{"compound": "SbI₃", "space_group": "P6₃/mmc", "method": "HSE06+D3", "computed minimum direct band gap [eV]": 2.52, "volumetric mass density [g/cm^3]": 4.73, "formation energy with respect to competing phases [meV per atom]": 170, "experiment": "SbI3 (R-3): band gap = 2.3 eV; SbI3 (hexagonal, R-3): density = 4.917 g/cm³ (290 K)"}
{"compound": "Ni2Pd3Au2O8", "space_group": "P-1", "method": "r2SCAN+U", "remark": "the magnetic order is undecided", "magnetization M [μB/atom]": 0.1}
{"compound": "Lu2NbO5(OH)", "space_group": "Pc", "method": "r²SCAN", "electronic contribution to the dielectric constant from r2SCAN": 4.31}
{"compound": "CsFe(CO3)2", "space_group": "R-3", "method": "HSE", "magnetization M [μB/atom]": 0.0}
{"compound": "Ba₂MgMoO₆", "space_group": "P-3m1", "method": "r²SCAN", "formation energy per atom [eV per atom]": -2.9}
{"compound": "CaLaFeO4", "space_group": "P4/nmm", "method": "r2SCAN+U", "magnetization M [μB/atom]": 0.0}
{"compound": "LiAcZrO₄", "space_group": "P4/nmm", "method": "r²SCAN", "volumetric mass density [g/cm^3]": 6.43, "formation energy with respect to competing phases [meV per atom]": 34, "E_coh per atom [eV per atom]": 6.53}
{"compound": "RbPtIrF₆", "space_group": "Pmmm", "method": "r²SCAN", "formation energy per atom [eV per atom]": -1.6}
{"compound": "KBiZn₂Te₄", "space_group": "P-3m1", "method": "HSE", "formation energy per atom [eV per atom]": -0.6}
{"compound": "PdRhSe₄", "space_group": "P2/m", "method": "r²SCAN", "average volume per atom [Å³ per atom]": 20}
{"compound": "Hf₂NbN₂", "space_group": "I4/mmm", "method": "r²SCAN", "compression modulus [GPa]": 239}
{"compound": "LiAgH2", "space_group": "P42/mcm", "method": "r2SCAN+rVV10", "average volume per atom [Å³ per atom]": 12}
{"compound": "TlAlTe₂", "space_group": "C2/m", "method": "HSE", "computed VBM–CBM gap [eV]": 1.2}
{"compound": "GaBN₂", "space_group": "Pna2₁", "method": "GGA-PBE", "average volume per atom [Å³ per atom]": 8}
{"compound": "K₂GeH₆", "space_group": "Fm-3m", "method": "r²SCAN", "average volume per atom [Å³ per atom]": 13}
{"compound": "PdSeIBr", "space_group": "P-1", "method": "r2SCAN+rVV10", "magnetization M [μB/atom]": 0.0}